Computed values

H loss from cyclo[C(CHCH₃)CHCHCHCH]* to the surface, giving cyclo[C(CHCH₃)CCHCHCH]* + H*, on Ni/Si-terminated NiSi(111) was studied in r2SCAN+rVV10//rev-vdW-DF2 (remark: not checked against measurements), where its reaction energy with each species adsorbed separately equals -0.40 eV. Within r2SCAN+rVV10, Sn/1H-MoS₂ free-standing monolayer with a four-S vacancy cluster made of two adjacent empty columns (one Sn atom) (adsorption site, 77-atom periodic sheet) is found to have a highest occupied molecular orbital (HOMO) energy with respect to the vacuum on the atom's side of the sheet of -5.80 eV and an E_LUMO vs. vacuum level on the side with the atom of -5.16 eV. Within r2SCAN ΔSCF, an In atom (with a share of the trapped electrons; neighbours O at 2.13, 2.25, 2.43 and 2.45 Å; nearest metal Zn at 2.62 Å; 3.02 Å from the defect) at interstitial H (charge -1; as a hydroxyl; nearest metals Ga at 2.4 Å, Zn at 2.5 Å, Zn at 2.5 Å, Ga at 2.8 Å and In at 3.0 Å) in amorphous InGaZnO_x (In/Ga/Zn molar ratio 1/4/1) (remark: not checked against measurements; a learned potential made the glass; it may ionize in a larger cell; metals trap two of the electrons, and in HSE06 such forms are almost never as stable as charge +1; without the cell's charged background, about 0.2 eV higher per unit of positive charge) is found to have an In 3d core-level binding energy shift relative to the In average in the defect-free film of -0.88 eV. a t-ZrO₂ (112) slab in vacuum (P42/nmc, 8 cation layers) (reference cell for hkl: 3.6 × 3.6 × 5.2 Å, adsorbate loading per face: 3 HF per 37 Å²) was studied in PBEsol on r2SCAN+rVV10 geometries (remark: not checked against measurements; it may have no barrier to the lower form; only metastable), where its surface energy per unit area (mean of both faces, relative to the crystal and free HF at 0 K) equals -1.0 J/m2, its ΔE vs. bulk m-phase (P21/c) and free HF at 0 K equals -199.0 meV per cation and its adsorption energy per HF relative to the bare film (negative if favorable) equals -1.964 eV. Within rev-vdW-DF2, solid Ti(C7H9N)Br4 (C7H9N has SMILES Cc1cccc(C)n1) (molecular crystal, C2, Z = 2 (primitive cell)) is found to have an average Ti–Br bond length of 2.414 Å, an average Ti–N bond length of 2.189 Å, a smallest intermolecular Br–H separation of 2.87 Å, a smallest intermolecular Br–C separation of 3.49 Å and a shortest H···H contact between neighboring molecules of 2.65 Å. Within harmonic transition-state theory on rev-vdW-DF2, the surface reaction Hf(NH₂)Br(ads) → Hf(HBr)(NH)(ads) on HfN(100) with Hf/N termination (remark: this method missed its lab check on barriers; the program warned about an electronic state; a pose with a barely broken bond is lower; probably too high; only an estimate, as no saddle converged) is found to have a log10(k_−1/s⁻¹), reverse step, T = 300 °C of 12.2. An In atom (neighbours O at 2.10, 2.11, 2.13, 2.17 and 2.21 Å; nearest metal Zn at 3.16 Å; 5.15 Å from the defect) at an O vacancy holding one H (charge 0; as H on metal; the missing O was bonded to 1 In, 1 Ga and 1 Zn; nearest metals In at 1.9 Å, Zn at 2.0 Å, Ga at 2.3 Å, In at 2.8 Å and In at 3.5 Å) in amorphous InGaZnO4 was studied in HSE06 on r2SCAN geometries (remark: not checked against measurements; a learned potential made the glass; it may ionize in a larger cell; this method's Ga and In couplings were 30 to 70% too small in two measured radicals; the isotropic part lacks core polarization; this form is never the stable one in HSE06), where its isotropic part of the ¹¹⁵In hyperfine tensor equals 157 MHz, its ¹¹⁵In hyperfine interaction along the principal axis of weakest coupling equals 155 MHz, its principal value of A(¹¹⁵In) with the second-largest magnitude equals 155 MHz and its A_max(¹¹⁵In) (hyperfine principal value of largest magnitude) equals 161 MHz. gaseous SbH2Ph (name: dihydrido(phenyl)antimony) was studied in ωB97X-D3(BJ), where its zero-point vibrational energy equals 2.865 eV. Interstitial V in CoSi2 in Fm-3m was studied in PBEsol + defect scattering theory (remark: not checked against measurements), where its residual resistivity increase per at.% of defects, dilute limit equals 10.5 μΩ cm per at.%. Within r²SCAN, a scandium trialuminide(110) slab in Pm-3m, cubic (L12 structure, 17.3 Å slab, relaxed in the 1×1 cell, cut between atomic planes 1.44 Å apart, with Al and Sc outermost on one side and Al on the other) is found to have a work function φ (on the side cut with Al and Sc outermost) of 3.6 eV and a work function φ (on the side cut with Al outermost) of 4.1 eV. In vacancy with added H near the amorphous Al₂O₃/amorphous In₃GaZn₂O₈ interface (in the amorphous In₃GaZn₂O₈, 2.3 Å away from interface 1) was studied in HSE (remark: one site in one model; includes a wider rearrangement of the stack; the defect moves or rebonds away from this site; not checked against measurements), where its Eb(H) referenced to H interstitial 5.3 Å inside a-In₃GaZn₂O₈, bound > 0, EF = EC of a-In₃GaZn₂O₈ equals 1.13 eV. Within BEEF-vdW on rescaled rev-vdW-DF2 geometries, one Br atom replacing one Si atom 2.5 Å under the Si-terminated (112) face of WSi₂ in its tetragonal form (remark: the same calculation in rev-vdW-DF2 missed its lab check on pure metals; metastable, as a structure with a displaced host atom lies lower) is found to have a substitution energy of Br for Si (Br referenced to gas-phase HBr minus ½ H₂, Si to solid Si) of 4.27 eV and a segregation energy ΔE_seg referenced to a like site 4.4 Å beneath the surface (negative values favour this site) of -0.14 eV.